Q: What does PET-OMAD-S (machine-learned potential) give for Cd4ZnO5 in R-3m (+1.6% biaxial strain in the (0001) plane)?
A: The elastic strain energy is 3.979 meV/atom and the average in-plane normal stress (+ tensile, − compressive) is 3.199 GPa.

Q: What does GFN1-xTB (tight binding) give for gallium monophosphide (+2.4% biaxial strain in the (001) plane, other dimensions held)?
A: The elastic strain energy is 11.87 meV/atom and the average in-plane normal stress (+ tensile, − compressive) is 3.323 GPa.

Q: What does PBE give for BaPbZr2O6 in Amm2 (+2.4% biaxial strain in the (001) plane)?
A: The elastic strain energy is 13.52 meV/atom and the average in-plane normal stress (+ tensile, − compressive) is 6.061 GPa.

Task: estimate the SevenNet-l3i5 (machine-learned potential) result for HfSnGe2O8 in Cmm2 (-1.2% biaxial strain in the (010) plane).
Answer: elastic strain energy 5.575 meV/atom and average in-plane normal stress (+ tensile, − compressive) -6.825 GPa

Task: estimate the r2SCAN result for TaMoC2 in R-3m (+2.4% biaxial strain in the (10-10) plane) (remark: doubtful: it includes the strain energy of another functional's geometry).
Answer: elastic strain energy 12.97 meV/atom

Task: estimate the PBEsol result for In2GeSiO7 in Cm (+2.4% biaxial strain in the (001) plane).
Answer: elastic strain energy 6.719 meV/atom and average in-plane normal stress (+ tensile, − compressive) 3.842 GPa

Task: estimate the PBE result for Al3NO3 in R-3m (+1% uniaxial strain along [0001]).
Answer: elastic strain energy 1.269 meV/atom and uniaxial tensile stress (negative in compression) 4.367 GPa

Task: estimate the PBE result for Mg2Cd4ZnS7 in R-3m (-1% biaxial strain in the (0001) plane).
Answer: elastic strain energy 1.709 meV/atom and average in-plane normal stress (+ tensile, − compressive) -1.432 GPa

Task: estimate the MACE-MPA-0 (machine-learned potential) result for TaMoIr3Co3 in Amm2 (-1.5% biaxial strain in the (010) plane).
Answer: elastic strain energy 10.09 meV/atom and average in-plane normal stress (+ tensile, − compressive) -8.078 GPa

Task: estimate the CHGNet 0.3.0 (machine-learned potential) result for Th2Zn17-type Th2Co17 (-1.5% uniaxial strain along [11-20]).
Answer: elastic strain energy 1.125 meV/atom and uniaxial tensile stress (negative in compression) -2.041 GPa

Task: estimate the PBE+D3(BJ) result for Ga4SeS3 in P3m1 (+2.4% uniaxial strain along [1-100]).
Answer: elastic strain energy 3.556 meV/atom and uniaxial tensile stress (negative in compression) 2.227 GPa

Task: estimate the PET-MAD-S 1.6 (machine-learned potential) result for W2IrPt in Pmm2 (-1.5% biaxial strain in the (100) plane).
Answer: elastic strain energy 12.36 meV/atom and average in-plane normal stress (+ tensile, − compressive) -8.860 GPa

Task: estimate the SevenNet-l3i5 (machine-learned potential) result for Ba3TaTi2O9 in P4/mmm (-4.5% uniaxial strain along [100]).
Answer: elastic strain energy 22.43 meV/atom and uniaxial tensile stress (negative in compression) -12.06 GPa

Task: estimate the MACE-MPA-0 (machine-learned potential) result for Fe5Co2 in Fmmm (+1.6% biaxial strain in the (001) plane).
Answer: elastic strain energy 7.152 meV/atom and average in-plane normal stress (+ tensile, − compressive) 5.908 GPa

Task: estimate the PBEsol+D3(BJ)-ATM result for thorianite (thorium(IV) oxide) (-1% biaxial strain in the (001) plane).
Answer: elastic strain energy 3.760 meV/atom and average in-plane normal stress (+ tensile, − compressive) -4.293 GPa

Task: estimate the MACE-MPA-0 (machine-learned potential) result for Ag2PbGeSe4 in I-4 (+2% uniaxial strain along [110], other dimensions held).
Answer: elastic strain energy 1.565 meV/atom and uniaxial tensile stress (negative in compression) 0.822 GPa

Task: estimate the PET-OMAD-S (machine-learned potential) result for Ba2HfZrP4 in P4mm (+1% biaxial strain in the (001) plane).
Answer: elastic strain energy 2.257 meV/atom and average in-plane normal stress (+ tensile, − compressive) 1.303 GPa

Task: estimate the PET-OMAD-S (machine-learned potential) result for Zr5C2N3 in R-3m (+3% biaxial strain in the (0001) plane).
Answer: elastic strain energy 27.54 meV/atom and average in-plane normal stress (+ tensile, − compressive) 11.48 GPa

Q: What does MEAM (force field) give for hexagonal close-packed iridium (+2% biaxial strain in the (0001) plane, other dimensions held)?
A: The elastic strain energy is 30.54 meV/atom and the average in-plane normal stress (+ tensile, − compressive) is 16.25 GPa.

Q: What does PBEsol give for Na3LiNb4O12 in C2 (+1.5% biaxial strain in the (001) plane, other dimensions held)?
A: The elastic strain energy is 4.711 meV/atom and the average in-plane normal stress (+ tensile, − compressive) is 3.662 GPa.

Q: What does MACE-MPA-0+D3(BJ) (machine-learned potential) give for Sc2TaNbO8 in I-4 (-2% biaxial strain in the (001) plane)?
A: The elastic strain energy is 12.92 meV/atom and the average in-plane normal stress (+ tensile, − compressive) is -9.717 GPa.

Q: What does SevenNet-0 (machine-learned potential) give for WRe7 in Pmmm (-1.5% uniaxial strain along [100])?
A: The elastic strain energy is 1.229 meV/atom and the uniaxial tensile stress (negative in compression) is -1.787 GPa.

Q: What does PET-OMat-S (machine-learned potential) give for CdO in F-43m (+0.75% biaxial strain in the (001) plane)?
A: The elastic strain energy is 0.330 meV/atom and the average in-plane normal stress (+ tensile, − compressive) is 0.401 GPa.

Q: What does GFN1-xTB (tight binding) give for Ge5Si3 in P3m1 (+1% biaxial strain in the (0001) plane)?
A: The elastic strain energy is 2.220 meV/atom and the average in-plane normal stress (+ tensile, − compressive) is 1.509 GPa.